At the GFN1-xTB (tight binding) level, 3C-SiC in F-43m shows a total energy with respect to the R3m structure of -15.57 meV/atom.